Computed values

Crystal & Space group & Method & Remark & Result \\
\hline
trigonal BaFeCd$_{2}$H$_{8}$ & P$\bar{3}$m1, No. 164 & r²SCAN & - & energy above hull 38 meV/atom; cohesive energy 2.46 eV/atom; density 5.37 g/cm³ \\
D024 HfPt$_{3}$ & - & r²SCAN & - & resistivity times mean free path along worst axis 93.9 ×10⁻¹⁶ Ω m² \\
monoclinic NaZnAsS$_{3}$ & P2$_{1}$/m, No. 11 & r²SCAN & - & r2SCAN gap without the coupling 1.52 eV \\
NaGaPH & P3m1 & r²SCAN & - & bulk modulus 41 GPa \\
orthorhombic La$_{2}$PmCuS$_{5}$ & Cmc2$_{1}$, No. 36 & HSE06 & 4f levels left out & calculated band gap 0.46 eV \\
orthorhombic NpAmO$_{3}$ & Pnma, No. 62 & r²SCAN+U & - & calculated least direct gap 0.34 eV; calculated band gap with spin-orbit coupling 0.00 eV \\
AgScS2 & R-3m & r²SCAN shifted to the HSE06 gap & - & refractive index at long wavelengths 2.46; electronic permittivity 6.07; refractive index at 589 nm 2.65; birefringence at long wavelengths 0.146; birefringence at 589 nm 0.143; onset of direct absorption at 1 per μm 3.28 eV \\
Tl3U2PuSe6 & C2/m & r²SCAN+rVV10 & - & formation energy -1.27 eV/atom \\
Au2ZnSn & P21/m & r²SCAN & - & electrons per atom (filled shells, Au 5d) 9.7; band centre from the Fermi level (filled shells, Au 5d) -4.92 eV; electrons per atom (filled shells, Zn 3d) 10; band centre from the Fermi level (filled shells, Zn 3d) -7.73 eV; electrons per atom (filled shells, Sn 5s) 1.8; band centre from the Fermi level (filled shells, Sn 5s) -6.89 eV \\
orthorhombic CaPd$_{5}$Ge$_{2}$ & Immm, No. 71 & r²SCAN & - & quadrupole coupling size (Ge) 41.6 MHz; highest NQR line (Ge) 6.92 MHz \\
monoclinic ThB$_{2}$O$_{5}$ & C2/c, No. 15 & r²SCAN & - & field gradient Vzz (Th) 23.8 ×10²¹ V/m²; field gradient's asymmetry (Th) 0.46; quadrupole coupling size (Th) 1788 MHz; highest NQR line (Th) 517 MHz \\
Sr3In4Ge4 & Immm & r²SCAN & - & states at the Fermi level 0.30 per eV per atom \\
monoclinic PS$_{2}$ & P2$_{1}$, No. 4 & r²SCAN+rVV10 & - & electron density of states mass 1.3 m_e; effective density of conduction states at 300 K 3.7e+19 per cm³; distance to the next conduction band 0.22 eV; hole mass 1.4 m_e; hole density of states mass 2.1 m_e; effective density of valence states at 300 K 7.5e+19 per cm³ \\
La10NiSi5 & Fmm2 & r²SCAN & - & nearest neighbours (Ni–Si) 2.41 Å; nearest neighbours (Si–Si) 2.47 Å; nearest neighbours (La–Ni) 2.80 Å; nearest neighbours (La–Si) 3.12 Å \\
tetragonal CaBeAsF & P4/nmm, No. 129 & r²SCAN & - & electron effective mass 0.41 m_e \\
C6H9ClN4O5 & P-1 & r²SCAN+rVV10 & - & calculated least direct gap 3.60 eV \\
monoclinic Ca$_{2}$PtSi$_{2}$ & C2/m, No. 12 & r²SCAN & - & states at Fermi level with spin-orbit coupling 0.40 per eV per atom; cohesive energy with spin-orbit coupling 4.50 eV/atom \\
hexagonal Mg$_{2}$Cr$_{3}$O$_{8}$ & P6$_{3}$mc, No. 186 & r²SCAN+U & - & volume 10.4 Å³/atom \\
GeAs2Te4 & Pnma & r²SCAN+rVV10 & - & mean Bader charge (Ge) 0.40 e; mean Bader charge (As) 0.17 e; mean Bader charge (Te) -0.19 e \\
orthorhombic SrInP & Pnma, No. 62 & r²SCAN+rVV10 & - & colour CIELAB (L*) 70; colour CIELAB (a*) -4; colour CIELAB (b*) -1; colour CIELAB (C*) 4 \\
monoclinic La$_{2}$RuGe & P2$_{1}$/m, No. 11 & r²SCAN & - & mean Bader charge (La) 1.20 e; mean Bader charge (Ru) -1.36 e; mean Bader charge (Ge) -1.05 e \\
monoclinic CuPd$_{3}$F$_{9}$ & Cc, No. 9 & r²SCAN & - & elastic constant (C46) -0.9 GPa \\
Hf2ZnAl2 & C2/m & r²SCAN & - & mean interband ε2 from 800 to 2500 nm 31 \\
triclinic C$_{12}$H$_{26}$N$_{6}$O$_{8}$ & P$\bar{1}$, No. 2 & HSE06 & - & calculated least direct gap 6.63 eV; calculated band gap with spin-orbit coupling 6.58 eV \\
monoclinic Tl$_{2}$NpCl$_{4}$F$_{2}$ & C2/m, No. 12 & r²SCAN+rVV10 & - & mean Bader basin volume (Tl) 29.8 Å³; mean Bader basin volume (Np) 17.7 Å³; mean Bader basin volume (Cl) 29.0 Å³; mean Bader basin volume (F) 16.1 Å³ \\
tetragonal TaGe$_{2}$ (tantalum digermanide) & P4/nmm, No. 129 & r²SCAN & - & plasma frequency 4.28 eV; rms Fermi velocity 5.94 ×10⁵ m/s; resistivity times mean free path 16.6 ×10⁻¹⁶ Ω m²; lowest plasma frequency 2.37 eV; highest plasma frequency 4.96 eV; resistivity times mean free path along best axis 12.2 ×10⁻¹⁶ Ω m² \\
monoclinic Ce$_{8}$C$_{4}$O$_{3}$ & C2/m, No. 12 & r²SCAN & - & resistivity times mean free path along worst axis 21.9 ×10⁻¹⁶ Ω m²; spin polarisation of current -66 % \\
Rb2Pt3NpO12 & R-3m & HSE06 & - & sizes of the largest moments within atomic spheres (O) 0.31 μB; sizes of the largest moments within atomic spheres (Pt) 0.27 μB \\
Eu2SiO4 & Pnma & r²SCAN & - & electron density of states mass 0.29 m_e; effective density of conduction states at 300 K 4e+18 per cm³; distance to the next conduction band of its spin 0.60 eV; distance to the conduction bottom of the other spin 0.62 eV; hole density of states mass 35 m_e; effective density of valence states at 300 K 5.1e+21 per cm³ \\
monoclinic InSbS$_{3}$ & C2/m, No. 12 & r²SCAN+rVV10 shifted to the HSE06 gap & - & calculated onset above band gap 0.29 eV; onset of direct absorption at 10 per μm 2.58 eV; direct absorption at 589 nm 2.6 per μm; efficiency of an ideal solar cell 0.5 μm thick by direct absorption 19.2 % \\
orthorhombic Fe$_{5}$Pt & Cmmm, No. 65 & r²SCAN & - & unscreened plasma energy of free electrons 6.27 eV; least unscreened plasma energy over polarisations 6.14 eV; plasmonic quality −ε1/ε2 at 633 nm 0.28; sunlight absorbed by an opaque piece 35 %; daylight through a 10 nm film 25 %; width of hyperbolic range 0.00 eV \\
orthorhombic Ti$_{3}$Ru$_{4}$Ge & Pmmm, No. 47 & HSE06 & - & calculated band gap 0.00 eV \\